* SiTeS in C2: r2SCAN+D3(BJ) (remark: doubtful: the cell and its end members may not have kept one structure) energy of mixing from SiS2 and SiTe2 in the Ibam structure 33.51 meV/atom